Computed values

crystal, system, method, remark, "infrared intensity (per cell, field normal to the surface) [km/mol]"
"clean, 2×1-reconstructed (001) face of silicon", "band of the symmetric Si-Cl stretch of Cl bonded to Si (one mode per cell) at the reacting site after the step SiH2Cl2(g) → SiHCl2* + H* (at the two atoms of one dimer (bare Si and bare Ge)), cell area 2.4 nm²", PBEsol, not checked against measurements; the product may have lower forms, 37